- cadmium palladium arsenide CdPd$_5$As (P4/mmm): r2SCAN-L computed bandgap 0.00 eV
- tantalum tungsten nitride Ta$_5$W$_3$N$_8$ (C2/m): HSE06 computed bandgap 0.00 eV
- strontium thallium oxide SrTl$_2$O$_2$ (R-3m): LDA computed bandgap 1.57 eV
- La2Zr2O5Te2 (I4/mmm), at 3 GPa: CAM-B3LYP computed bandgap 4.27 eV
- Zn$_3$HgSe$_2$Te$_2$ (P3m1), -1.5% uniaxial strain parallel to [11-20]: N12 computed bandgap 0.00 eV
- LiZn2GaS4 (I-42m), at 15 GPa: HSE06 computed bandgap 4.11 eV
- Mg2Zn2S3Te (Cmmm), on the lattice of Mg2Cd2S3Te: MS-PBEl computed bandgap 0.00 eV
- CsKAuAs (Ama2): HSE06 computed bandgap 1.71 eV
- titanium molybdenum silicide TiMoSi (Fmmm): r2SCAN+SOC computed bandgap 0.00 eV
- CaSr$_2$SbBr$_2$Cl (P4/mmm): HSE06 computed bandgap 2.27 eV
- SrCaAu$_2$Al$_2$ intermetallic (P-3m1), using the SrCaAu$_2$Ga$_2$ cell parameters: r2SCAN computed bandgap 0.00 eV
- zinc thallium selenide ZnTl$_2$Se$_4$ (I-42m): r2SCAN+rVV10 computed bandgap 0.34 eV
- rhombohedral Cs2PbSeSO8 (R3m, No. 160): HISS computed bandgap 6.18 eV
- Bi$_3$Sr$_6$IBr$_2$ (C2/m), (001) plane strained biaxially by +1.5%: DD-RSH-CAM computed bandgap 1.66 eV
- sodium bismuth sulfide Na$_3$BiS$_4$ (I-42m): PBEsol+D3 computed bandgap 1.27 eV
- Pb$_3$Sn$_3$S$_2$Se$_4$ (C2): N12 computed bandgap 0.00 eV
- cesium sodium arsenide CsNa$_2$As (Fm-3m): SCAN computed bandgap 1.15 eV
- Tl$_3$TeCl (C2/m): PBEsol0 computed bandgap 1.28 eV
- titanium molybdenum carbide TiMoC (Cm): HSEsol computed bandgap 0.00 eV
- BiSbSTe$_2$ (Cm), +2% uniaxial strain parallel to [010]: RS-DDH computed bandgap 0.52 eV
- TiGeTe (P4/nmm): HSE06 computed bandgap 0.00 eV
- Sr2AlNbO6 (I4/m), +2.4% uniaxial strain along [110], other dimensions held: DSH+SOC computed bandgap 5.68 eV
- Ga4N3As (Cm): LDA computed bandgap 0.00 eV
- Mn$_5$Mo intermetallic (C2/m): LDA (remark: doubtful) computed bandgap 0.00 eV